Calculated properties

* gaseous RuCpCl⁻, doublet, anion of: chloro(cyclopentadienyl)ruthenium: ωB97X-D3(BJ) (remark: a ground state's spin is unsure) Ru Hirshfeld charge 0.10 e, Hirshfeld charge on the Cp ligand -0.60 e, Cl Hirshfeld charge -0.50 e, Ru Hirshfeld spin population 0.80, sum of Hirshfeld atomic spin populations over the Cp ligand 0.13, Cl Hirshfeld spin population 0.07
* reaction Rh(CO)* → Rh* + CO* on Si-terminated MnP-type RhSi(011) (axes b < a < c): r2SCAN+rVV10//rev-vdW-DF2 (remark: the same calculation in rev-vdW-DF2 missed its lab check) ETS − EIS, with the adsorbed reactant as initial state 1.32 eV
* bare (010) surface of NiSi (space group Pnma, b < a and b < c), C atom (bonded to H, O and 2 C) of intact adsorbed iPrOH, adsorbate coverage of 0.89 per nm²: PBEsol ΔSCF on r2SCAN+rVV10 geometries (remark: its lab check passed, but had no case like this; the thin slab distorts; the surface is metastable, as it has a lower form) C 1s XPS peak position on a Fermi-referenced binding-energy scale calibrated with one measured line 287.07 eV
* cleavage of hydrogen from surface-bound CH2NH2, with CHNH2 and H both staying adsorbed, on TaSi2(10-12) terminated by silicon: harmonic transition-state theory on r2SCAN+rVV10//rev-vdW-DF2 (remark: the same calculation in rev-vdW-DF2 missed its lab check on barriers) decadic logarithm of the forward rate coefficient in s⁻¹ at 200 °C 0.7, decadic logarithm of the forward rate coefficient in s⁻¹ at 300 °C 2.8, decadic logarithm of the forward rate coefficient in s⁻¹ at 400 °C 4.3
* ZnO, Cu interstitial defect, charge state +1, free-carrier scattering neglected, directionally averaged: PBEsol (partly with r2SCAN force constants) + T-matrix and Boltzmann transport (remark: the same calculation in r2SCAN missed its lab check on dopants that give free carriers; the defect's scattering is probably a little low) κL at 300 K with 1 × 10¹⁷ defects/cm³ 46.3 W/m-K, κph (T = 300 K, n_def = 1 × 10¹⁸ cm⁻³) 45.6 W/m-K, lattice thermal conductivity κl (300 K, 1e19 defects/cm³) 40.9 W/m-K, lattice contribution to the thermal conductivity at 300 K with 1 × 10²⁰ defects per cm³ 26.3 W/m-K, lattice thermal conductivity κL (300 K, 1e21 defects/cm³) 10.5 W/m-K
* gas-phase dissociation ZrCpH → ZrCp + H: ωB97M-V//ωB97X-D3(BJ) (remark: not checked against measurements; a ground state's spin is unsure) bond dissociation energy (BDE) at 0 K 3.25 eV
* tetragonal ordered Ge0.25Si0.75 (P-4m2), Li on the Si site, chemically ordered alloy, 2g lattice site, coordination shell of 2 Si and 2 Ge with mean radius 2.38 Å: DFT-HSE06 (remark: a charge may not be stable; this method missed its lab check) most positive stable charge state 1 e, lowest thermodynamically stable charge state -2 e
* near-interface O vacancy in SiO2/4H-SiC(11-20), 3.0 Å deep in the a-SiO2 layer measured from interface 2, bonded to 2 Si: DFT-HSE06 (remark: one site in one model; a metastable level; this method missed its lab check) Et − Ev (+2/+1), 4H-SiC 0.72 eV, energy of the 4H-SiC CBM above the +2/+1 transition level 2.41 eV, (+2/+1) charge transition level above the VBM of amorphous SiO2 2.89 eV, E_CBM(a-SiO2) − ε(+2/+1) 4.58 eV
* polar orthorhombic (Pca21) Hf0.5Zr0.5O2 with Yb on 18.8% of the cation sites and compensating vacancies on 4.69% of the O sites, unstressed, disorder represented by a single Hf13Zr13Yb6O61 quasirandom cell: DFT-PBEsol (remark: not checked against measurements; the polar phase is strongly distorted) K_VRH 206 GPa, arithmetic mean of the Voigt and Reuss shear moduli 85 GPa
* Si dangling bond (backed by two Ge and one O) with Al in place of the Si near the interface of HfO2/SiO2 on Si0.75Ge0.25(001) strained to Si, depth 0.4 Å in Si0.75Ge0.25, interface 4 = lower (001) Si0.75Ge0.25 face meeting SiO2: DFT-HSE06 (remark: one site in one model) total spin moment in charge state 0 0.00 μB, shortest bond distance from the Al atom, to a neighbouring O, charge state 0 1.687 Å, atomic charge of Al in the intrinsic atomic orbital basis, charge state 0 0.77 e
* bare TiN(100), Sn atom (in C6H18N3Sn; bonded to 3 N, and to Ti of the surface) of reacted Sn(NMe2)4 (split into C6H18N3Sn (on Ti) and C2H6N (on Ti)), coverage 0.86 per nm²: PBEsol ΔSCF on r2SCAN+rVV10 geometries (remark: not checked against measurements; other products may be lower) core-level Sn 3d5/2 binding-energy shift (relative to Sn bonded to 4 N in gaseous Sn(NMe2)4, after adding the adsorbate-free surface's work function) -2.40 eV
* an isolated pair of neutral V and Hg atoms, lowest electronic state found, relative to the separate atoms: scalar-relativistic CCSD(T) (remark: not checked against measurements) interaction potential at an internuclear distance of 1.6 Å 15.91 eV, interaction potential at an internuclear distance of 1.8 Å 7.433 eV, interaction potential at an internuclear distance of 2 Å 3.410 eV, interaction potential at an internuclear distance of 2.2 Å 1.519 eV, interaction potential at an internuclear distance of 2.4 Å 0.610 eV, interaction potential at an internuclear distance of 2.6 Å 0.257 eV
* clean W(110), reaction [C4H11O3P]* + Mo(PhEt)2 → [C4H11O3P]Mo(PhEt)* + PhEt (Mo(PhEt)2 = bis(ethylbenzene)molybdenum) at a full inhibitor layer of butylphosphonic acid (bound by BuPO3H2 → PC4H10O3* + ½ H2; 5.4 per nm²), A = 1.48 nm², P = 10 Pa: transition-state theory on rev-vdW-DF2//r2SCAN+rVV10 (remark: not checked against measurements; from a constrained structure, not a true saddle; with estimated vibrations) Arrhenius activation energy of the reaction from the adsorbed state at 250 °C 6.81 eV, common logarithm of the forward reaction rate coefficient (per second, from the adsorbed state) at 250 °C -53.9, log10 of the fraction of impinging molecules that react at 250 °C -68.0
* m-HfO2, defect pair of Si on the Hf site and a Hf monovacancy, charge -4, C1 symmetry, local vibrational mode: the 2nd highest of 3, mainly a stretch of O-Si: RPBE at r2SCAN's lattice (remark: its lab check passed, but had no case like this) harmonic vibrational frequency 1006 cm-1
* CH4 adsorbed at the Ru/Si-terminated (110) face of CsCl-type RuSi: detailed balance with unit sticking on rev-vdW-DF2 (remark: this method missed its lab check on binding energies) desorption rate constant at 200 °C, log10(k/s⁻¹) 11.4, desorption rate constant at 300 °C, log10(k/s⁻¹) 11.5, desorption rate constant at 400 °C, log10(k/s⁻¹) 11.5
* fluorinated (010)-oriented beta-phase Ga2O3, fluorine areal density 11.6×10¹⁴ cm⁻², reaction Ga(NH3)2* + 3 F* → Ga vacancy + GaF3(NH3)2(g) at a top Ga atom (originally bonded to 3 F and 2 O), 1.37 nm² slab cell: RPBE//r2SCAN+rVV10 (remark: not checked against measurements; a state may be metastable; the surface is metastable, as it has a lower form) desorption energy of the etching product 1.41 eV